Relaxed structures from a DFT study of SiH2CH3 adsorbed on Ni-terminated δ-Ni2Si(100) (axes b < a < c) precovered with 13.4 Si per nm²

They can include metastable forms and reference structures, such as a clean host or a free molecule. Learned potentials proposed many of the starting structures, and made any amorphous part.

A slab (CH5Ni48Si39), relaxed in rev-vdW-DF2 with the first 32 atoms held:
93
Lattice="10.2355 0 0 -0.551 10.2207 0 0 0 25" pbc="T T F"
Ni 0.311 1.679 6
Ni 7.85 4.234 6
Ni 5.154 6.789 6
Ni 2.457 9.344 6
Ni 4.737 0.949 6.646
Ni 2.041 3.504 6.646
Ni 9.58 6.059 6.646
Ni 6.883 8.614 6.646
Si 9.008 0.055 6.872
Si 6.311 2.61 6.872
Si 3.615 5.165 6.872
Si 0.918 7.72 6.872
Si 2.542 1.332 7.232
Si -0.155 3.887 7.232
Si 7.384 6.443 7.232
Si 4.687 8.998 7.232
Ni 8.507 2.226 7.459
Ni 5.81 4.782 7.459
Ni 3.114 7.337 7.459
Ni 0.417 9.892 7.459
Ni 6.777 0.401 8.104
Ni 4.081 2.956 8.104
Ni 1.384 5.511 8.104
Ni 8.923 8.067 8.104
Ni 0.762 2.154 8.508
Ni 8.3 4.709 8.508
Ni 5.604 7.264 8.508
Ni 2.907 9.819 8.508
Ni 9.268 0.329 9.154
Ni 6.571 2.884 9.154
Ni 3.874 5.439 9.154
Ni 1.178 7.994 9.154
Si 5.002 1.225 9.291
Si 2.303 3.783 9.315
Si 9.845 6.333 9.294
Si 7.146 8.896 9.307
Si 8.776 2.498 9.697
Si 6.089 5.038 9.713
Si 3.358 7.621 9.732
Si 0.674 10.182 9.688
Ni 2.8 1.608 9.917
Ni 0.099 4.147 9.931
Ni 7.655 6.725 9.886
Ni 4.951 9.274 9.91
Ni 7.252 0.943 10.649
Ni 4.585 3.426 10.639
Ni 1.813 6.001 10.59
Ni 9.43 8.597 10.681
Ni 5.133 6.727 11.003
Ni 2.304 9.289 11.129
Ni 0.193 1.553 11.196
Ni 7.776 4.078 11.151
Ni 4.711 0.911 11.548
Ni 2.01 3.424 11.592
Ni 9.509 6.044 11.556
Ni 6.848 8.534 11.566
Si 3.533 5.076 11.897
Si 0.831 7.636 12.047
Si 8.361 10.193 11.988
Si 2.497 1.239 12.143
Si 6.233 2.529 12.114
Si 7.302 6.332 12.097
Si 4.62 8.931 12.145
Si 10.013 3.85 12.174
Ni 3.134 7.261 12.42
Ni 5.705 4.802 12.575
Ni 8.477 2.236 12.836
Ni 0.418 9.826 12.85
Ni 6.702 0.261 13.045
Ni 1.286 5.458 13.035
Ni 4.017 2.788 13.226
Ni 8.703 7.897 13.206
Si 0.328 1.667 13.714
Si 2.395 9.101 13.807
Si 7.633 4.133 13.859
Si 4.582 0.699 14.032
Si 4.856 6.475 14.044
Si 1.968 3.431 14.091
Si 9.386 5.865 14.057
Si 6.535 8.318 14.055
Si 8.27 0.898 14.686
Si 2.569 6.876 14.692
Si 5.327 4.08 14.796
Si 9.399 9.432 14.759
Si 1.042 5.223 15.471
Si 5.768 10.142 15.526
H 2.679 0.435 16.576
Si 0.06 9.294 16.934
H 1.308 1.473 17.047
C 1.798 0.505 17.234
H 0.735 7.979 17.16
H 9.126 9.383 17.866
H 2.152 0.496 18.276

A slab (CH5Ni48Si39), relaxed in rev-vdW-DF2 with the first 32 atoms held:
93
Lattice="10.2355 0 0 -0.551 10.2207 0 0 0 25" pbc="T T F"
Ni 0.311 1.679 6
Ni 7.85 4.234 6
Ni 5.154 6.789 6
Ni 2.457 9.344 6
Ni 4.737 0.949 6.646
Ni 2.041 3.504 6.646
Ni 9.58 6.059 6.646
Ni 6.883 8.614 6.646
Si 9.008 0.055 6.872
Si 6.311 2.61 6.872
Si 3.615 5.165 6.872
Si 0.918 7.72 6.872
Si 2.542 1.332 7.232
Si -0.155 3.887 7.232
Si 7.384 6.443 7.232
Si 4.687 8.998 7.232
Ni 8.507 2.226 7.459
Ni 5.81 4.782 7.459
Ni 3.114 7.337 7.459
Ni 0.417 9.892 7.459
Ni 6.777 0.401 8.104
Ni 4.081 2.956 8.104
Ni 1.384 5.511 8.104
Ni 8.923 8.067 8.104
Ni 0.762 2.154 8.508
Ni 8.3 4.709 8.508
Ni 5.604 7.264 8.508
Ni 2.907 9.819 8.508
Ni 9.268 0.329 9.154
Ni 6.571 2.884 9.154
Ni 3.874 5.439 9.154
Ni 1.178 7.994 9.154
Si 5.003 1.222 9.293
Si 2.303 3.787 9.306
Si 9.844 6.335 9.293
Si 7.145 8.892 9.316
Si 8.751 2.511 9.734
Si 6.066 5.072 9.688
Si 3.383 7.607 9.697
Si 0.697 10.148 9.712
Ni 2.813 1.615 9.884
Ni 0.108 4.164 9.911
Ni 7.641 6.718 9.919
Ni 4.941 9.257 9.931
Ni 7.205 0.889 10.587
Ni 1.859 6.054 10.65
Ni 9.428 8.536 10.639
Ni 4.588 3.488 10.68
Ni 0.294 1.616 11
Ni 7.696 4.181 11.132
Ni 5.035 6.66 11.202
Ni 2.382 9.186 11.151
Ni 4.667 0.932 11.553
Ni 2.003 3.426 11.564
Ni 9.553 6.023 11.551
Ni 6.852 8.535 11.593
Si 8.376 10.186 11.894
Si 6.224 2.525 12.046
Si 3.517 5.081 11.991
Si 2.46 1.222 12.094
Si 10.012 3.823 12.146
Si 7.338 6.351 12.145
Si 0.839 7.64 12.117
Si 4.62 8.958 12.174
Ni 8.528 2.149 12.41
Ni 0.312 9.913 12.573
Ni 3.084 7.345 12.84
Ni 5.813 4.715 12.857
Ni 6.68 0.346 13.033
Ni 1.305 5.373 13.047
Ni 3.862 2.789 13.196
Ni 8.859 7.899 13.229
Si 5.17 6.777 13.726
Si 7.79 3.99 13.808
Si 2.242 9.246 13.857
Si 0.015 1.366 14.04
Si 9.419 5.81 14.039
Si 4.545 0.758 14.051
Si 1.696 3.209 14.053
Si 6.809 8.543 14.095
Si 7.963 1.767 14.683
Si 2.875 6.005 14.687
Si 4.556 4.323 14.755
Si -0.064 9.194 14.796
Si 6.436 0.121 15.468
Si 0.924 5.03 15.525
Si 5.251 4.005 16.982
H 6.649 3.479 17.072
H 4.06 1.845 17.322
H 5.216 5.356 17.63
H 3.006 3.223 17.734
C 4.032 2.833 17.807
H 4.279 2.702 18.871

A slab (Ni48Si38), relaxed in rev-vdW-DF2 with the first 32 atoms held:
86
Lattice="10.2355 0 0 -0.551 10.2207 0 0 0 25" pbc="T T F"
Ni 0.311 1.679 6
Ni 7.85 4.234 6
Ni 5.154 6.789 6
Ni 2.457 9.344 6
Ni 4.737 0.949 6.646
Ni 2.041 3.504 6.646
Ni 9.58 6.059 6.646
Ni 6.883 8.614 6.646
Si 9.008 0.055 6.872
Si 6.311 2.61 6.872
Si 3.615 5.165 6.872
Si 0.918 7.72 6.872
Si 2.542 1.332 7.232
Si -0.155 3.887 7.232
Si 7.384 6.443 7.232
Si 4.687 8.998 7.232
Ni 8.507 2.226 7.459
Ni 5.81 4.782 7.459
Ni 3.114 7.337 7.459
Ni 0.417 9.892 7.459
Ni 6.777 0.401 8.104
Ni 4.081 2.956 8.104
Ni 1.384 5.511 8.104
Ni 8.923 8.067 8.104
Ni 0.762 2.154 8.508
Ni 8.3 4.709 8.508
Ni 5.604 7.264 8.508
Ni 2.907 9.819 8.508
Ni 9.268 0.329 9.154
Ni 6.571 2.884 9.154
Ni 3.874 5.439 9.154
Ni 1.178 7.994 9.154
Si 5.006 1.226 9.294
Si 2.302 3.783 9.316
Si 9.845 6.333 9.292
Si 7.147 8.899 9.312
Si 8.772 2.496 9.7
Si 6.084 5.039 9.713
Si 3.36 7.621 9.729
Si 0.669 10.182 9.697
Ni 2.801 1.608 9.912
Ni 0.097 4.146 9.931
Ni 7.654 6.722 9.886
Ni 4.949 9.278 9.912
Ni 4.578 3.429 10.638
Ni 1.817 6.002 10.591
Ni 7.285 0.926 10.67
Ni 9.414 8.605 10.674
Ni 5.128 6.73 11.003
Ni 7.775 4.1 11.133
Ni 2.326 9.294 11.115
Ni 0.175 1.555 11.191
Ni 4.717 0.917 11.55
Ni 9.512 6.042 11.548
Ni 2.008 3.425 11.592
Ni 6.841 8.543 11.56
Si 3.529 5.081 11.908
Si 0.829 7.642 12.037
Si 2.503 1.243 12.134
Si 6.235 2.538 12.104
Si 7.306 6.344 12.099
Si 8.38 10.166 12.093
Si 10.011 3.847 12.175
Si 4.624 8.935 12.151
Ni 3.128 7.272 12.427
Ni 5.705 4.809 12.565
Ni 8.46 2.252 12.819
Ni 0.443 9.829 12.811
Ni 6.692 0.273 13.049
Ni 1.284 5.46 13.034
Ni 4.012 2.786 13.231
Ni 8.714 7.918 13.19
Si 0.315 1.652 13.704
Si 7.631 4.134 13.858
Si 2.374 9.106 13.854
Si 4.859 6.484 14.04
Si 4.591 0.701 14.054
Si 1.953 3.424 14.091
Si 9.378 5.877 14.052
Si 6.55 8.318 14.063
Si 8.356 0.826 14.651
Si 2.565 6.871 14.695
Si 5.326 4.088 14.787
Si 9.589 9.339 14.877
Si 1.032 5.224 15.465
Si 5.824 10.149 15.529
